formula & symmetry & case & theory & lattice constant a [Å] & b [Å] & lattice constant c [Å] & ⟨d⟩ from the doped site to its 5 NNs [Å] & ΔV_atom/V_atom [%] \\
\hline
BaIr8P4 & P-1 & As_P, site fraction 1/8 & DFT (r2SCAN) & 3.967 & 7.663 & 7.612 & 2.431 & 0.999 \\